According to PET-OMat-S (machine-learned potential), cubic Co$_{7}$Ir (Fm$\bar{3}$m) has an atomic volume of 11 Å3/atom.